Task: estimate the DFT (PBEsol) result for the neutral iridium vacancy (V_{Ir}) (site 3 of 3) in Ca2Ir4ZnP3 (#115) (relative to the pure elements, supercell of 30 atoms).
Answer: energy of formation 0.0 eV

Task: estimate the DFT (PBEsol) result for neutral platinum on the aluminum site (Pt_{Al}) in RuPtNi2Al4 (#123) (relative to the pure elements, supercell of 32 atoms).
Answer: energy of formation 1.0 eV

Q: What does mBEEF give for a neutral Br vacancy in Ag3BrI2 (Cm) (30-atom cell, from the pure elements) (remark: doubtful: it includes the strain energy of another functional's geometry)?
A: The energy of formation is 2.7 eV.

Task: estimate the PET-OMat-S (machine-learned potential) result for the neutral indium vacancy (V_{In}) (site 3 of 3) in In3Ga3AsSb5 (#156) (relative to the pure elements, supercell of 36 atoms).
Answer: energy of formation 1.7 eV

Task: estimate the PET-OMAD-S (machine-learned potential) result for the neutral tellurium vacancy (V_{Te}) (site 1 of 3) in PdTa2Te6 (#12) (relative to the pure elements, supercell of 27 atoms) (remark: doubtful: it includes the strain energy of another functional's geometry).
Answer: energy of formation 2.4 eV

Q: What does HSE06 hybrid DFT give for the neutral tantalum vacancy (V_{Ta}) in TaCoSi (#62) (relative to the pure elements, supercell of 24 atoms) (remark: doubtful: it includes the strain energy of another functional's geometry)?
A: The energy of formation is 4.3 eV.

Task: estimate the r2SCAN+rVV10 result for a neutral Rh-on-Sc antisite (site 3 of 3) in Sc5Rh4Sn (P4/mmm) (40-atom cell, from the pure elements) (remark: doubtful).
Answer: energy of formation 1.6 eV

Task: estimate the PET-OMat-S+D3(BJ) (machine-learned potential) result for a neutral S-on-Se antisite (site 3 of 7) in HfSn4S3Se7 (P3m1) (45-atom cell, from the pure elements).
Answer: energy of formation -0.3 eV

Q: What does r2SCAN meta-GGA give for the neutral antimony vacancy (V_{Sb}) (site 1 of 4) in Ga2AlSb3 (#25) (relative to the pure elements, supercell of 24 atoms) (remark: doubtful)?
A: The energy of formation is 3.5 eV.

Q: What does rVV10 give for neutral sulfur on the selenium site (S_{Se}) (site 3 of 4) in Ge8S3Se5 (#1) (relative to the pure elements, supercell of 32 atoms)?
A: The energy of formation is -0.3 eV.

Q: What does r2SCAN+rVV10 give for the neutral tin vacancy (V_{Sn}) in SnZrO3 (#148) (relative to the pure elements, supercell of 40 atoms)?
A: The energy of formation is 4.0 eV.

Q: What does optPBE-vdW give for a neutral Te vacancy (site 1 of 2) in Cd5Zn3S6Te2 (R3m) (48-atom cell, from the pure elements) (remark: doubtful: it includes the strain energy of another functional's geometry)?
A: The energy of formation is 0.0 eV.